DFT (PBEsol) run on calcium silicon nitride (CaSiN2) [I-42d], (110) surface plane, 7.4 Å film finished: EA = 1.84 eV
DFT (PBEsol) run on Fe2P2O7 [C2/m], (010) surface, 8.0 Å film finished: EA = 4.61 eV
HSE12 run on KNa2P (potassium sodium phosphide) [Pmmn], (010) surface plane, 6.4 Å film finished: EA = 1.89 eV
r2SCAN meta-GGA run on Ba2SeTe [Pmmn], (010) surface, 6.8 Å film finished: EA = 2.11 eV
HSE12s+SOC run on Al5AsSb4 [Imm2], (100) surface plane, 8.6 Å film finished: EA = 4.07 eV
r2SCAN meta-GGA run on Cs2CuAuCl6 (cesium copper gold chloride) [I4/mmm], (100) surface plane, 14.2 Å film finished: EA = 5.33 eV
DFT-LDA run on Cd3Zn3S4Se2 [C2], (100) surface plane, 6.0 Å film finished: EA = 4.12 eV
DFT (PBEsol) run on CdCo2F6 (cadmium cobalt fluoride) [P-31m], (11-20) surface plane, 10.3 Å film finished: EA = 5.21 eV
r2SCAN meta-GGA run on Sm2Ti2O5S2 [I4/mmm], (101) surface plane, 3.7 Å film finished: EA = 5.16 eV
r2SCAN meta-GGA run on YScCTe [P63mc], (11-20) surface, 5.5 Å film finished: EA = 3.58 eV
N12-SX run on K2Li2SnTe4 (potassium lithium tin telluride), thin (110)-oriented layer, about 9 Å thick (on the ordered crystal's own axes) finished: EA = 3.64 eV
HSEsol run on Ra2TeH2 [I4/mmm], (101) surface plane, 12.7 Å film finished: EA = 0.72 eV
DFT (PBEsol) run on CsSnFBr2 [P21/m], (010) surface plane, 8.7 Å film (remark: doubtful: the cells may differ in a second way, such as a distortion that only some of them made, so their differences needn't come from the stated change) finished: EA = 2.62 eV
HISS run on calcium pyrovanadate (Ca2V2O7) [C2/m], (110) surface plane, 16.7 Å film finished: EA = 2.88 eV
TM run on Al2BP2As [P3m1], (11-20) surface plane, 9.2 Å film finished: EA = 4.55 eV
HSE06 hybrid DFT run on InAlAsSb [Pmn21], (100) surface, 19.5 Å film finished: EA = 3.73 eV
HSE12s+SOC run on InAl4N2P3 [R3m], (11-20) surface plane, 3.6 Å film finished: EA = 3.40 eV
HSE12 run on Hf3S2SeTe3, neutral S-site vacancy in a sheet, 36-atom cell (remark: doubtful: the k-mesh, or the interpolation on it, may be too coarse) finished: EA = 4.30 eV
BEEF-vdW run on Cd4SnS3Te2 [R3m], (11-20) surface plane, 8.3 Å film finished: EA = 4.06 eV
r²SCAN+rVV10 run on Si2Se, Bi atom occupying a Se lattice site in a sheet, 1 in 16 (remark: doubtful) finished: EA = 4.63 eV
optB88-vdW run on In2Ga2BAs5 [I-4m2], (100) surface, 7.9 Å film finished: EA = 4.28 eV
TASK run on K2TlBr3 (potassium thallium bromide) [Immm], (010) surface plane, 9.8 Å film finished: EA = 0.49 eV
HSE06 hybrid DFT run on Cs2GeCl5Br [I4mm], (100) surface plane, 11.0 Å film finished: EA = 4.21 eV
SCAN run on lithium chloride (LiCl) [P63/mmc], (10-10) surface plane, 12.3 Å film finished: EA = 1.45 eV
r²SCAN+D4 run on Ga6Te4SeS, neutral S-on-Te antisite (site 4 of 4) in a sheet, 60-atom cell (remark: doubtful) finished: EA = 3.69 eV
r²SCAN+rVV10 run on LiMnIrO6 [P312], (11-20) surface, 10.0 Å film finished: EA = 6.74 eV
r2SCAN meta-GGA run on SnSSe, sheet finished: EA = 5.30 eV
DFT (PBEsol) run on MgPb2S3 [P-3m1], (10-10) surface, 13.8 Å film finished: EA = 4.00 eV
HSE06 hybrid DFT run on NaAlSe2 (sodium aluminum selenide) [C2/m], (001) surface plane, 11.3 Å film finished: EA = 3.21 eV
mBEEF run on Fr2Zn2Te3 (francium zinc telluride) [C2/m], (010) surface plane, 11.2 Å film (remark: doubtful: the cell's symmetry or starting geometry may have kept it from a lower structure) finished: EA = 2.48 eV
DFT (PBEsol) run on Mg2AuGaSe4 (magnesium gold gallium selenide) [I-42m], (100) surface plane, 11.9 Å film finished: EA = 4.94 eV
SCAN+rVV10 run on Sr2MgSb2 (strontium magnesium antimonide) [Cmc21], (100) surface plane, 4.7 Å film finished: EA = 3.10 eV